DFT results

crystal; system; theory; remark; average formation energy per adsorbate with respect to O2 gas, 0.8 adsorbates/nm² [eV]
an adlayer of atomic O on Al/Cu-terminated η2-CuAl(001) (axes b < c < a); 1.23 nm² cell; RPBE//rev-vdW-DF2; not checked against measurements; -3.30